DFT results

| Crystal | Symmetry | Case | Theory | Energy of formation [eV/atom] |
|---|---|---|---|---|
| Cr3Al | Pm-3n | no spin | DFT-r2SCAN | 0.13 |
| La4BrCl3 | No. 139 | - | r2SCAN+rVV10 | -1.75 |
| Sr2MgWO6 (strontium magnesium tungstate) | No. 14 | - | DFT-r2SCAN | -3.02 |
| NaSbP2O8 | No. 12 | - | r2SCAN+rVV10 | -2.17 |
| copper tantalum oxide Cu2Ta4O11 | No. 15 | - | DFT-r2SCAN | -2.60 |
| BaHCl | P4/nmm | - | DFT-r2SCAN | -1.86 |
| zirconium nickel nitride Zr4Ni2N | No. 227 | - | DFT-r2SCAN | -0.84 |
| palladium telluride Pd2Te3 | No. 166 | - | r2SCAN+rVV10 | -0.34 |